DFT results

Crystal & Space group & Functional & Volume [Å³ per atom] \\
\hline
orthorhombic Rb$_{2}$SrCdP$_{2}$ & Pmc2$_{1}$ & r2SCAN+rVV10 & 28.2 \\
trigonal Y$_{3}$SbAs$_{2}$ & P$\bar{3}$m1 & r2SCAN+rVV10 & 26.0 \\
Ce2Hf2O7 & Fd-3m & r2SCAN+U & 14.0 \\
monoclinic K$_{2}$In$_{2}$Se$_{3}$ & C2/m & r2SCAN+rVV10 & 30.9 \\
tetragonal Sr$_{2}$Pd$_{3}$AgGa$_{4}$ & P$\bar{4}$m2 & r²SCAN & 20.4 \\
tetragonal CuAg$_{2}$Au$_{9}$ & P4/mmm & r²SCAN & 17.0 \\
monoclinic GdY$_{3}$(PO$_{4}$)$_{4}$ & Cm & r²SCAN & 12.1 \\
orthorhombic CuMnAsS$_{4}$ & Imma & r²SCAN & 18.1 \\